Simulation summary

Pd5SnAs (space group P4/mmm) | r2SCAN | interband imaginary permittivity ε″ at 0.5 eV: 31 | interband imaginary permittivity ε″ at 0.75 eV: 41 | interband imaginary permittivity ε″ at 1 eV: 42 | interband imaginary permittivity ε″ at 1.25 eV: 26 | interband imaginary permittivity ε″ at 1.5 eV: 25 | interband imaginary permittivity ε″ at 2 eV: 24
PtZn₅ (space group #189) | r2SCAN | interband imaginary permittivity ε″ at 3 eV: 18 | interband imaginary permittivity ε″ at 5 eV: 5.3